Simulation summary

ScAl2GaN4 (R-3m) was studied in AM05, where its effective mass of electrons equals 0.45 m₀.
Zr2VN3 (P-3m1) was studied in GGA-PBEsol (remark: doubtful), where its basal-plane ρλ equals 7.855 10⁻¹⁶ Ω m², its c-axis resistivity scaling figure of merit (ρ0λ) equals 9.322 10⁻¹⁶ Ω m², its Poisson's ratio (Voigt–Reuss–Hill average) equals 0.264, its longitudinal acoustic velocity (polycrystalline average) equals 8.286 km/s, its polycrystalline transverse sound velocity equals 4.695 km/s and its θD from the mean sound velocity equals 706.1 K.